First-principles data

According to r2SCAN, the 193Ir Mössbauer spectrum of GdIr2B2 (#70) has an Ir Mössbauer isomer shift with respect to iridium metal of 1.01 mm/s. According to r2SCAN, the 193Ir Mössbauer spectrum of ThCr2Si2-type HoIr2Si2 has an Ir Mössbauer isomer shift with respect to iridium metal of -0.07 mm/s. According to r2SCAN, the 193Ir Mössbauer spectrum of TaNiIrZn (#216) has an Ir Mössbauer isomer shift with respect to iridium metal of 1.36 mm/s. According to r2SCAN, the 193Ir Mössbauer spectrum of ScRuIrIn (#47) has an Ir Mössbauer isomer shift with respect to iridium metal of -0.29 mm/s. At the r2SCAN level, the 193Ir Mössbauer spectrum of Zr3Ir2Au3 (#189) shows an Ir Mössbauer isomer shift with respect to iridium metal of 1.73 mm/s. According to r2SCAN, the 193Ir Mössbauer spectrum of Zr3Ir2Zn (P4/mmm) has an Ir Mössbauer isomer shift with respect to iridium metal of 1.68 mm/s. According to r2SCAN, the 193Ir Mössbauer spectrum of Ni6IrPt (#123) has an Ir Mössbauer isomer shift with respect to iridium metal of 0.69 mm/s. According to r2SCAN, the 193Ir Mössbauer spectrum of Mg7Ir2Au2 (#2) has an Ir Mössbauer isomer shift with respect to iridium metal of 0.92 mm/s. At the r2SCAN level, the 193Ir Mössbauer spectrum of Sc3Ni2IrSn3 (#189) shows an Ir Mössbauer isomer shift with respect to iridium metal of 0.30 mm/s. According to r2SCAN, the 193Ir Mössbauer spectrum of YMg5Ir2 (#71) has an Ir Mössbauer isomer shift with respect to iridium metal of 1.66 mm/s. At the r2SCAN level, the 193Ir Mössbauer spectrum of Sc8IrCu2 (#12) shows an Ir Mössbauer isomer shift with respect to iridium metal of 2.37 mm/s. According to r2SCAN, the 193Ir Mössbauer spectrum of Rh6IrPd (#12) has an Ir Mössbauer isomer shift with respect to iridium metal of 0.80 mm/s. At the r2SCAN level, the 193Ir Mössbauer spectrum of IrZnBi (#139) shows an Ir Mössbauer isomer shift with respect to iridium metal of -0.66 mm/s. According to r2SCAN, the 193Ir Mössbauer spectrum of Na3IrF6 (#14) has an Ir Mössbauer isomer shift with respect to iridium metal of -3.07 mm/s. According to r2SCAN, the 193Ir Mössbauer spectrum of CaMgIrSn (#36) has an Ir Mössbauer isomer shift with respect to iridium metal of 0.52 mm/s. At the r2SCAN level, the 193Ir Mössbauer spectrum of Ba2ScIrO6 (#225) shows an Ir Mössbauer isomer shift with respect to iridium metal of -0.17 mm/s. According to r2SCAN, the 193Ir Mössbauer spectrum of ZrRu2IrB (P4/mmm) has an Ir Mössbauer isomer shift with respect to iridium metal of 0.43 mm/s. At the r2SCAN level, the 193Ir Mössbauer spectrum of Ti4IrZn3 (#123) shows an Ir Mössbauer isomer shift with respect to iridium metal of 2.01 mm/s. At the r2SCAN level, the 193Ir Mössbauer spectrum of IrPdSn2 (#26) shows an Ir Mössbauer isomer shift with respect to iridium metal of -0.67 mm/s. At the r²SCAN+rVV10 level, the 193Ir Mössbauer spectrum of La4IrAsTe2 (#10) shows an Ir Mössbauer isomer shift with respect to iridium metal of 3.54 mm/s. According to r2SCAN, the 193Ir Mössbauer spectrum of IrPtGe6S2 (P-1) has an Ir Mössbauer isomer shift with respect to iridium metal of 0.07 mm/s. According to r2SCAN, the 193Ir Mössbauer spectrum of CaMgIrGe2 (#119) has an Ir Mössbauer isomer shift with respect to iridium metal of -0.31 mm/s. At the r2SCAN level, the 193Ir Mössbauer spectrum of Mg2Ir2Zn3 (#12) shows an Ir Mössbauer isomer shift with respect to iridium metal of -0.52 mm/s. According to r2SCAN, the 193Ir Mössbauer spectrum of ScIrPtIn (I-4m2) has an Ir Mössbauer isomer shift with respect to iridium metal of -0.32 mm/s.